| formula | system | theory | remark | ΔΔE_TS (covered − clean, each vs. gas phase) [eV] |
|---|---|---|---|---|
| surface reaction N$_{2}$H$_{4}$* → NH$_{2}$NH* + H* over Mo(110) in the presence of 2.3 adsorbed acac groups per nm² | 1.75 nm² cell, acac: acetylacetonate | optB88-vdW//rev-vdW-DF2 | the same calculation in rev-vdW-DF2 missed its lab check on clean surfaces' barriers; the layer has a lower arrangement that the search missed; the clean surface's cell may differ in width | 0.30 |
| reaction HCOOH* → HCO* + OH* on Ru(0001) precovered with 3.1 Me-amd per nm² | 1.59 nm² cell, Me-amd: N,N'-dimethylacetamidinate | r2SCAN+rVV10//rev-vdW-DF2 | the same calculation in rev-vdW-DF2 missed its lab check on clean surfaces' barriers; it binds differently on the clean surface; the clean surface's cell may differ in width | 0.49 |
| reaction N2H4* → 2 NH2* on Rh(211) precovered with 1.7 hfac per nm² | 1.78 nm² cell, hfac: hexafluoroacetylacetonate | r2SCAN+rVV10//rev-vdW-DF2 | the same calculation in rev-vdW-DF2 missed its lab check on clean surfaces' barriers; the layer has a lower arrangement that the search missed; the search may have missed a lower arrangement of the layer; the slab's lower magnetic state isn't used; the clean surface's cell may differ in width | -0.38 |